Simulation summary

Ba2MgCdZn2Se6 (space group C2/m), biaxially strained by -1.6% in the (010) plane by DFT (LDA) → calculated band gap 1.82 eV
magnesium mercury zinc sulfide (Mg2HgZn3S6) (space group P3m1) by HSEsol → calculated band gap 2.07 eV